Q: What does r2SCAN+rVV10 give for gallium tin telluride (Ga₂SnTe) (I-42d) (gap: HSE06, wavelength: 193, thickness: 500)?
A: The calculated Kane energy parameter of the lowest vertical band-to-band transition is 5.20 eV.

Task: estimate the DFT-r2SCAN result for scandium nickel borocarbide (I4/mmm).
Answer: Ep,mid/Ep,max of the three principal plasma energies 1, flat-surface solar absorptance 46 %, daylight transmittance at a film thickness of 10 nm 27 %, plasmonic quality factor −ε1/ε2 at 633 nm 0.00, reflectivity R(λ = 633 nm) 53 % and ΔR between polarizations at 633 nm 0 points

Q: What does DFT-r2SCAN give for a (131) slab of CdIn₂Pb₃ intermetallic (Cmmm) (remark: perhaps lowered by a distortion)?
A: The E_surf is 0.3 J/m2.

Q: What does DFT-r2SCAN give for MgMoN2 (P63/mmc)?
A: The shear modulus of elasticity is 202 GPa and the modulus of elasticity is 483 GPa.

Task: estimate the DFT-r2SCAN result for zirconium nickel phosphide (Zr₂Ni₃P₃) (Pnma).
Answer: formation energy -1.1 eV per atom

Q: What does DFT-r2SCAN give for BaSrHfZrO6 (F-43m)?
A: The B0 is 161 GPa.

Q: What does linear response in r2SCAN give for Nd₃As₂Se (Immm)?
A: The electron-phonon mass enhancement parameter λ is 0.24.

Q: What does DFT-r2SCAN give for C49 TiSi2 (Cmcm)?
A: The photon-energy span of the hyperbolic band is 0.00 eV, the chroma in the L*a*b* color space is 1, the CIE 1976 lightness (L*) is 77, the a* (redness/greenness) is 1, the b* component in CIE L*a*b* color space is 1 and the smallest principal value of ħω_p is 2.29 eV.

Q: What does r2SCAN, with independent particles give for platinum scandium oxide (PtSc₂O₄) (I4/mmm)?
A: The thin-film extinction coefficient (k) at λ = 193 nm is 1.28, the thin-film refractive index (n) at λ = 193 nm is 2.76 and the thickness needed to block 193 nm light to OD 3 is 79 nm.

Task: estimate the DFT-r2SCAN result for Sc₃Se₃S (I4₁32).
Answer: net spin moment 0.0 μ_B/atom

Q: What does r2SCAN+rVV10 give for lead lanthanum telluride (PbLa₂Te₄) (I-42d)?
A: The volumetric mass density is 7.21 g/cm³, the E_hull (compound itself excluded from the hull) is 31 meV atom⁻¹ and the E_coh is 4.54 eV per atom.

Q: What does DFT-PBEsol give for Ti₄SiN₂ (023) (Cmcm)?
A: The WF is 3.6 eV.

Q: What does r2SCAN+U, with HSE06's ε∞ give for barium gadolinium copper oxide (Ba₂GdCu₃O₆) (P4/mmm)?
A: The wavenumber of the highest vibrational mode at the Brillouin zone center with TO–LO splitting is 670 cm^-1 and the static birefringence Δn(0) is 0.089.

Task: estimate the Boltzmann equation in r2SCAN, with Mg's mass set to 65.4 result for magnesium zinc selenide (Mg₄ZnSe₅) (R3m) (temperature: 300, mass of: Mg, mass: 65.4).
Answer: off-diagonal share of the phonon thermal conductivity at room temperature from r2SCAN Boltzmann transport with one atomic species assigned a different mass 1.48 %, Γ_4ph/Γ_total of heat-carrying phonons at room temperature (r2SCAN, BTE, mass of one element changed) 13.7 %, Λ50 at room temperature (phonon BTE, r2SCAN, mass of one element changed) 61.9 nm, lattice thermal conductivity along the a axis at room temperature from the Boltzmann transport equation in r2SCAN with the atomic mass of one element changed 12.94 W/(m K), b-axis lattice thermal conductivity at room temperature (BTE, r2SCAN) with the atomic mass of one element changed 12.94 W/(m K) and κph ∥ c (300 K, phonon BTE, DFT-r2SCAN, modified mass for one element) 10.30 W/(m K)

Q: What does r2SCAN+rVV10 give for SnGe₂O₆ (100) (P4₂/mnm)?
A: The E_surf is 1.4 J/m2.

Task: estimate the r2SCAN, of the electrons alone, at long wavelengths result for Ge₂TeS₂ (Cc).
Answer: birefringence 0.569 and refractive index n 2.528

Q: What does DD-r2SCANH give for CaSc2O4 (Pnma)?
A: The Eg^dir − Eg (DD-r2SCANH) is 0.00 eV.

Q: What does DFT-r2SCAN give for Y4InN3 (P63/mmc)?
A: The volume is 18 Å³ per atom.

Q: What does the Boltzmann equation for a metal (on r2SCAN's electron-phonon coupling, with PBEsol's spin-orbit correction) give for K2Pd2Sn (Immm) (spin-orbit: if heavy)?
A: The phonon-limited electrical resistivity at room temperature is 28.89 micro-ohm cm, the r2SCAN electron-phonon resistivity at room temperature in the lowest-resistivity direction, including any SOC correction is 14.54 micro-ohm cm, the r2SCAN electrical resistivity anisotropy ratio (max/min, including any SOC correction) is 19.98, the electron λ_mfp (300 K, r2SCAN, any SOC correction applied) is 6.8 nm, the Drude momentum relaxation time of electrons at room temperature in r2SCAN, with any spin-orbit coupling correction included is 9.3 fs and the 300 K resistivity of 8-nm-wide square nanowires from r2SCAN, corrected for spin-orbit interaction where applicable is 21.4 micro-ohm cm.

Q: What does Boltzmann equation in the hybrid HSE06 give for Ag₂HgGeTe₄ (I-4) (temperature: 300)?
A: The average lattice thermal conductivity at room temperature from the Boltzmann transport equation (HSE06) is 0.769 W/(m K), the lattice thermal conductivity along the least conductive direction at room temperature (BTE, HSE06) is 0.76 W/(m K), the lattice thermal conductivity anisotropy ratio κ_max/κ_min at room temperature (BTE, HSE06) is 1.01, the avg. phonon linewidth/frequency (300 K, BTE, HSE06) is 5.79 % and the off-diagonal share of the lattice thermal conductivity at room temperature in an HSE06 BTE calculation is 10.71 %.

Q: What does PBEsol, with the gap widened to HSE06's give for LaCdSbO (P4/nmm)?
A: The optical dielectric constant ε∞ with the gap opened to match HSE06 is 10.9 and the static relative permittivity εr with the bandgap opened to match HSE06 is 31.3.

Task: estimate the DFT-r2SCAN result for rubidium copper zirconium sulfide (RbCuZrS₃) (Cmcm) (no spin).
Answer: shear modulus of elasticity 28.8 GPa and modulus of elasticity 70.8 GPa

Q: What does r2SCANh give for Hg₂CdTe₂Se (Cmc2₁)?
A: The volume is 33 Å³ per atom.

Q: What does r2SCAN+rVV10 give for magnesium cadmium telluride (Mg₄CdTe₅) (P3m1)?
A: The formation energy is -0.9 eV per atom.